First-principles data

Calculations on monoclinic AsGe(100) surface (space group No. 12) with r2SCAN yield a surface energy of 0.0 J/m².

With r2SCAN, we obtain for hexagonal Hf<sub>5</sub>NiSb<sub>3</sub>(11-20) surface (space group No. 193) (no spin) a work function φ of 4.1 eV.